Computed values

EAM (force field) gives Al₃Cu₄ (R3) a c44 of 21.25 GPa, a maximum phonon frequency at Γ (simulation cell) of 291.3 cm⁻¹, a ν_H of 0.377, a speed of sound (longitudinal, polycrystalline) of 4.785 km s⁻¹, a shear sound speed (polycrystalline) of 2.126 km s⁻¹ and a Debye temperature derived from elastic moduli of 294.8 K.

PBEsol predicts that a neutral Al vacancy (4-fold site) in CaCu2Al2 (I4/mmm) (30-atom cell) has a near-Fermi-level density of states (DOS, window half-width ≈ 0.4 eV) of 0.491 states/eV per atom.

OFR2 predicts that Ir₂NbRh (P4/mmm) has a near-Fermi-level density of states (DOS, window half-width ≈ 0.4 eV) of 0.470 states/eV per atom.

HSE06 predicts that the FePt₂(10-10) surface (P-62m) (19.1 Å film) has a theoretical energy gap of 0.00 eV.

PBEsol+DMFT predicts that a vanadium atom occupying a scandium lattice site in AsSc₂Se (P6₃/mmc) (1 in 16) has a largest local d moment surviving at long times in the paramagnet of 2.771 μB and a max. d-shell μ_inst of 3.035 μB.

BEEF-vdW gives a phosphorus atom occupying a tellurium lattice site in zinc-blende magnesium telluride (1 in 16) (remark: doubtful: it includes the strain energy of another functional's geometry) a ΔE_sub of 2.02 eV.

r2SCAN+D3(BJ)-ATM gives a neutral vacant lanthanum site in LaMgRu (P31m) (27-atom cell, from the pure elements) an E_f of 3.75 eV.

HSE06 predicts that the Al₂Ge₂O₇(010) surface (P2₁/c) (14.4 Å film) has a theoretical E_g^dir of 4.999 eV.

HSE06 gives a neutral Ag vacancy (site 3 of 3) in Pd3Ag2Al (C2/m) (36-atom cell, from the pure elements) (remark: doubtful: it includes the strain energy of another functional's geometry) an E_f of 1.31 eV.

PBEsol predicts that a neutral nickel-on-copper antisite defect in Cu₂Ni₇ (P-31m) (27-atom cell, Ni-rich) has an E_f of 0.06 eV.

PBEsol predicts that a tantalum atom occupying a vanadium lattice site in Mg₂Ni₉V (P4/mmm) (1 in 4) has a M_tot per cell of 7.738 μB and a highest spin magnetic moment among all atomic sites of 0.430 μB.

r2SCAN+rVV10 predicts that a potassium atom occupying a strontium lattice site in double perovskite strontium iron rhenium oxide (I4/m) (1 in 6) (remark: doubtful) has a near-Fermi-level density of states (DOS, window half-width ≈ 0.4 eV) of 0.215 states/eV per atom, a spin polarisation of the electronic states near the Fermi level of -98.09 %, a M_tot per cell of 10 μB and a highest spin magnetic moment among all atomic sites of 3.852 μB.